Ga4GeSb2Te (I-4) by HSE => atomic volume 27.8 Å³ per atom
ordered Cd0.2Zn0.8Se (I-4), temperature: 300 by r²SCAN => largest principal value of the r2SCAN BTE lattice thermal conductivity tensor at 300 K 8.48 W/m·K, r2SCAN-BTE orientationally averaged lattice thermal conductivity at 300 K in the isotopically pure limit 8.60 W/m·K, four-phonon scattering fraction for heat-carrying modes at 300 K from the Boltzmann transport equation with r2SCAN 13.3 %, phonon MFP at 50% of cumulative κL at 300 K from the Boltzmann transport equation with r2SCAN 195.3 nm, r2SCAN phonon thermal conductivity in the a direction at 300 K from Boltzmann transport theory 8.48 W/m·K, b-axis lattice thermal conductivity at 300 K from the Boltzmann transport equation with r2SCAN 8.48 W/m·K
Pd5Nb4(310) surface (I4/mmm) by r²SCAN => surface energy σ 2.01 J/m²
Pt3Si2(100) surface (Cmcm) by r²SCAN => WF 5.03 eV
LaTe2 (Pma2) by r²SCAN => net spin moment 0.00 μ_B/atom
La2SrO4 (Fd-3m) by r²SCAN => r2SCAN phonon thermal conductivity in the a direction at 600 K from Boltzmann transport theory 3.86 W/m·K, b-axis lattice thermal conductivity at 600 K from the Boltzmann transport equation with r2SCAN 3.86 W/m·K, lattice contribution to the c-axis thermal conductivity at 600 K from Boltzmann transport theory at the r2SCAN level 3.86 W/m·K, phonon MFP at 50% of cumulative κL at 600 K from the Boltzmann transport equation with r2SCAN 43.9 nm, r2SCAN-BTE orientationally averaged lattice thermal conductivity at 600 K in the isotopically pure limit 3.87 W/m·K, four-phonon scattering fraction for heat-carrying modes at 600 K from the Boltzmann transport equation with r2SCAN 9.0 %
InLa3O6 (Cmc21) by r²SCAN => r2SCAN phonon thermal conductivity in the a direction at 300 K from Boltzmann transport theory 3.00 W/m·K, b-axis lattice thermal conductivity at 300 K from the Boltzmann transport equation with r2SCAN 2.64 W/m·K, lattice contribution to the c-axis thermal conductivity at 300 K from Boltzmann transport theory at the r2SCAN level 3.87 W/m·K, phonon MFP at 50% of cumulative κL at 300 K from the Boltzmann transport equation with r2SCAN 43.6 nm, r2SCAN-BTE orientationally averaged lattice thermal conductivity at 300 K in the isotopically pure limit 3.17 W/m·K, four-phonon scattering fraction for heat-carrying modes at 300 K from the Boltzmann transport equation with r2SCAN 6.8 %
InMg2PN4 (Pmn21), element: N, site: N1 by BSE on r2SCAN => BSE core-exciton binding energy of the first N K-edge peak 0.1 eV, N K-edge linear dichroism 2.85 Mb
BaSe2S (P-421m) by HSE => calculated band gap 1.92 eV
chalcopyrite-type ZnSiP2 by r2SCANh => atomic volume 18.9 Å³ per atom
V3InO8 (P1) by r2SCAN+U => density 4.41 g/cc, energy above the convex hull of competing phases 88 meV/atom
RhNiHf4 (F-43m) by r²SCAN => formation energy from the elements -0.49 eV/atom
V2NaO4 (Pmmn) by r2SCAN+U (remark: without LO-TO splitting) => highest Γ-point phonon frequency 699 cm⁻¹
NiMgP4O12 (C2/c) by Boltzmann equation in r2SCAN+U => relative contribution of phonon coherences to the lattice thermal conductivity at 300 K (BTE, r2SCAN+U) 17.85 %, mean phonon Γ/ω at 300 K (r2SCAN+U BTE) 2.36 %
Tm6MnSn2S14 (P3) by r²SCAN (remark: 4f levels left out) => calculated band gap 1.47 eV
Sc3N2S (P-3m1) by r2SCAN+rVV10 => net spin moment 0.00 μ_B/atom